dissociative attachment process e + CrO3 → O⁻ + CrO2 in the gas phase
functional: CCSD(T)//ωB97X-D3(BJ)
remark: not checked against measurements; some of this molecule's thresholds have a large triples correction
thermochemical threshold energy at 0 K: 3.49 eV

gas-phase reaction Al(C2H5)2(acac) → AlH(C2H5)(acac) + C2H4, acac: acetylacetonate
functional: ωB97M(2)//PBE0-D3(BJ)
remark: the same calculation in ωB97M-V missed its lab check on main-group barriers
activation enthalpy at 298 K (one step): 229.2 kJ/mol